First-principles data

Mg2TiNbO6 (R3); MACE-MPA-0 (machine-learned potential); arithmetic mean of the Voigt and Reuss shear moduli 76.25 GPa; Young's modulus (Voigt–Reuss–Hill average) 198.4 GPa; elastic tensor component C11 275.8 GPa; elastic tensor component C12 126.5 GPa; elastic tensor component C13 112.6 GPa; elastic tensor component C33 245.1 GPa
SnSi2Ge3 (Cm); PET-OMAD-S (machine-learned potential); arithmetic mean of the Voigt and Reuss shear moduli 35.03 GPa; Young's modulus (Voigt–Reuss–Hill average) 89.14 GPa; Poisson's ratio (Voigt–Reuss–Hill average) 0.273; calculated Vickers hardness (empirical relation) 5.289 GPa; polycrystalline P-wave velocity 4.912 km/s; vt (polycrystal) 2.747 km/s
MgZn3Ge4As8 (P1); PET-OMat-S (machine-learned potential); arithmetic mean of the Voigt and Reuss shear moduli 32.61 GPa; Young's modulus (Voigt–Reuss–Hill average) 81.89 GPa; highest Gamma-point phonon wavenumber of the calculated cell 301.1 cm^-1; formation energy referenced to the Pna21 phases of ZnGeAs2 and MgGeAs2 4.911 meV per atom; Poisson's ratio (Voigt–Reuss–Hill average) 0.256; polycrystalline P-wave velocity 4.556 km/s
K5AuBi2 (R-3m); DFT (PBEsol); arithmetic mean of the Voigt and Reuss shear moduli 5.30 GPa; Young's modulus (Voigt–Reuss–Hill average) 14.30 GPa; elastic tensor component C11 29.09 GPa; elastic tensor component C12 13.76 GPa; elastic tensor component C13 3.97 GPa
ordered Sc0.75Al0.25N (Cmmm); r2SCAN meta-GGA; arithmetic mean of the Voigt and Reuss shear moduli 161.9 GPa; Young's modulus (Voigt–Reuss–Hill average) 390.6 GPa; Poisson's ratio (Voigt–Reuss–Hill average) 0.206; polycrystalline P-wave velocity 10.18 km/s; vt (polycrystal) 6.195 km/s
Cs4Cd2SnSi (Amm2); DFT-LDA; arithmetic mean of the Voigt and Reuss shear moduli 5.87 GPa; Young's modulus (Voigt–Reuss–Hill average) 15.66 GPa; Poisson's ratio (Voigt–Reuss–Hill average) 0.333; polycrystalline P-wave velocity 2.223 km/s; vt (polycrystal) 1.112 km/s
TaMoIr2 (Cmmm); PET-OMAD-S (machine-learned potential); arithmetic mean of the Voigt and Reuss shear moduli 145.9 GPa; Young's modulus (Voigt–Reuss–Hill average) 377.4 GPa; Poisson's ratio (Voigt–Reuss–Hill average) 0.293; polycrystalline P-wave velocity 5.226 km/s; vt (polycrystal) 2.828 km/s; θD from the mean sound velocity 380.6 K
Ti3CuAl2 (P2/m); EAM (force field); arithmetic mean of the Voigt and Reuss shear moduli 32.32 GPa; Young's modulus (Voigt–Reuss–Hill average) 87.50 GPa; Poisson's ratio (Voigt–Reuss–Hill average) 0.354; polycrystalline P-wave velocity 5.699 km/s; vt (polycrystal) 2.712 km/s; θD from the mean sound velocity 357.1 K
LuLiSTe (R-3m); PET-OMat-S (machine-learned potential); arithmetic mean of the Voigt and Reuss shear moduli 17.48 GPa; Young's modulus (Voigt–Reuss–Hill average) 46.71 GPa; elastic tensor component C11 69.12 GPa; elastic tensor component C12 43.12 GPa; elastic tensor component C13 33.07 GPa; elastic tensor component C33 70.90 GPa
NiGeO3 (R3c); PET-OMat-S (machine-learned potential) (remark: not the ground state); arithmetic mean of the Voigt and Reuss shear moduli 102.0 GPa; Young's modulus (Voigt–Reuss–Hill average) 259.1 GPa; elastic tensor component C11 344.8 GPa; elastic tensor component C12 137.3 GPa; elastic tensor component C13 102.4 GPa; elastic tensor component C33 317.6 GPa
CsN3 (R-3m); DFT (PBEsol); arithmetic mean of the Voigt and Reuss shear moduli 2.81 GPa; Young's modulus (Voigt–Reuss–Hill average) 7.90 GPa; elastic tensor component C11 16.54 GPa; elastic tensor component C12 9.27 GPa; elastic tensor component C13 12.55 GPa
SrAu4ZnIn (I-4m2); SevenNet-l3i5 (machine-learned potential); arithmetic mean of the Voigt and Reuss shear moduli 11.97 GPa; Young's modulus (Voigt–Reuss–Hill average) 34.18 GPa; elastic tensor component C11 93.99 GPa; elastic tensor component C12 74.96 GPa; elastic tensor component C13 62.37 GPa; elastic tensor component C33 124.0 GPa
Na2ThBrCl5 (Cm); HSE06+D3(BJ); arithmetic mean of the Voigt and Reuss shear moduli 7.20 GPa; Young's modulus (Voigt–Reuss–Hill average) 18.51 GPa; highest Gamma-point phonon wavenumber of the calculated cell 290.3 cm^-1; formation energy referenced to the P-31m phases of Na2ThBr6 and Na2ThCl6 1.654 meV per atom; Poisson's ratio (Voigt–Reuss–Hill average) 0.285
BaRhSbO6 (P312); DFT (PBEsol); arithmetic mean of the Voigt and Reuss shear moduli 36.07 GPa; Young's modulus (Voigt–Reuss–Hill average) 95.78 GPa; elastic tensor component C11 187.4 GPa; elastic tensor component C12 101.6 GPa; elastic tensor component C13 54.59 GPa; elastic tensor component C33 102.0 GPa
KLiS (P-6m2); WC; arithmetic mean of the Voigt and Reuss shear moduli 18.96 GPa; Young's modulus (Voigt–Reuss–Hill average) 46.55 GPa; elastic tensor component C11 65.62 GPa; elastic tensor component C12 21.43 GPa; elastic tensor component C13 9.70 GPa
Co2GaBiO6 (R3); SevenNet-0 (machine-learned potential) (remark: not the ground state); arithmetic mean of the Voigt and Reuss shear moduli 48.25 GPa; Young's modulus (Voigt–Reuss–Hill average) 129.4 GPa; elastic tensor component C11 217.8 GPa; elastic tensor component C12 119.5 GPa; elastic tensor component C13 94.67 GPa; elastic tensor component C33 177.6 GPa